According to r²SCAN+rVV10, rhombohedral Ge2Te3 in #166 has a DOS at the Fermi level of 0.52 per eV per atom.

According to r2SCAN meta-GGA, cubic La5Mg2Ru3 in #199 has a DOS at the Fermi level of 0.41 per eV per atom.

According to r2SCAN meta-GGA, Sc6Ir5Ge in Immm has a DOS at the Fermi level of 0.27 per eV per atom.

According to r²SCAN+rVV10, orthorhombic La3AsS2 in #71 has a DOS at the Fermi level of 0.43 per eV per atom.

According to r²SCAN+rVV10, orthorhombic Sr2BiSe4 in #55 has a DOS at the Fermi level of 0.59 per eV per atom.

According to r2SCAN meta-GGA, Co2Ir3Pt2 in Cmmm has a DOS at the Fermi level of 0.91 per eV per atom.

At the r2SCAN meta-GGA level, tetragonal WPt14Cu in #123 shows a DOS at the Fermi level of 1.09 per eV per atom.

According to r2SCAN meta-GGA, tetragonal LaY3Mg4 in #123 has a DOS at the Fermi level of 0.96 per eV per atom.

According to r2SCAN meta-GGA, orthorhombic YRhGe in #62 has a DOS at the Fermi level of 0.40 per eV per atom.

At the r2SCAN meta-GGA level, Ca2AgGa3 in Cm shows a DOS at the Fermi level of 0.42 per eV per atom.

At the r2SCAN meta-GGA level, tetragonal LaIrGa5 in #123 shows a DOS at the Fermi level of 0.30 per eV per atom.

According to r2SCAN meta-GGA, tetragonal ordered NiGa0.25Al0.75 in #123 has a DOS at the Fermi level of 0.40 per eV per atom.

At the r2SCAN meta-GGA level, orthorhombic V12Au3Ge in #47 shows a DOS at the Fermi level of 0.89 per eV per atom.

At the r2SCAN meta-GGA level, tetragonal ScZr4N4 in #87 shows a DOS at the Fermi level of 0.37 per eV per atom.

At the r²SCAN+rVV10 level, La5Ga2Te2 in Cmce shows a DOS at the Fermi level of 0.56 per eV per atom.

At the r2SCAN meta-GGA level, Ba2Pd6BAs in R-3m shows a DOS at the Fermi level of 0.46 per eV per atom.